Calculated properties

PBE0-D3(BJ)//ωB97X-D3(BJ) run on reactant-side complex (gas-phase oxidative addition, PtCl₂(CO) + CH₃OH → PtH(CH₃O)Cl₂(CO)), spin-zero state (remark: not checked against measurements) finished: enthalpy at 298 K relative to the separated reactants = -143.2 kJ/mol
ωB97M-V//ωB97X-D3(BJ) run on the product complex of the gas-phase ligand exchange Zn(C2H5)2 + BH3 → ZnH(C2H5) + BH2CH2CH3, singlet (remark: not checked against measurements) finished: enthalpy at 298 K relative to the separated reactants = -149.9 kJ/mol
PBE0-D3(BJ)//ωB97X-D3(BJ) run on pre-reaction complex of the gas-phase protolysis MoOCl₄ + CH₃OH → MoO(CH₃O)Cl₃ + HCl, spin-zero state (remark: not checked against measurements) finished: enthalpy at 298 K relative to the separated reactants = -59.8 kJ/mol
PBE0-D3(BJ)//ωB97X-D3(BJ) run on the product complex of the gas-phase silylation Pt(acac)2 + SiH4 → Pt(SiH3)(acac) + Hacac, singlet; Hacac: acetylacetone (enol), acac: acetylacetonate (remark: not checked against measurements) finished: enthalpy at 298 K relative to the separated reactants = -21.3 kJ/mol
PBE0-D3(BJ)//ωB97X-D3(BJ) run on the reactant complex of the gas-phase reaction Al(CH3CH(CH3)O)(CH3)2 + B(OH)(OSiH3)2 → Al(OB(OSiH3)2)(CH3)2 + CH3CH(CH3)OH, singlet; second reactant: a molecular model of boron's hydroxyl; surface modeled: silica (remark: not checked against measurements) finished: enthalpy at 298 K relative to the separated reactants = -122.7 kJ/mol
r2SCAN-D4//ωB97X-D3(BJ) (ωB97X-V for some structures) run on reactant complex of the gas-phase abstraction Ni(acac)2 + Cl → Ni(CH3C(O)CHC(CH2)O)(acac) + HCl, quartet; acac: acetylacetonate (remark: not checked against measurements; a ground state's spin is unsure) finished: enthalpy at 298 K relative to the separated reactants = -135.8 kJ/mol
r2SCAN-D4//ωB97X-D3(BJ) run on product complex of the gas-phase protolysis Co(acac)2 + HCl → Co(acac)Cl + Hacac, quartet; Hacac: acetylacetone (enol), acac: acetylacetonate (remark: not checked against measurements) finished: enthalpy at 298 K relative to the separated reactants = -54.9 kJ/mol
ωB97M-V//ωB97X-D3(BJ) run on reactant complex of the gas-phase abstraction Rh(C2H4)2(acac) + CH3 → Rh(CH3C(O)CHC(CH2)O)(C2H4)2 + CH4, doublet; acac: acetylacetonate (remark: not checked against measurements) finished: enthalpy at 298 K relative to the separated reactants = -47.7 kJ/mol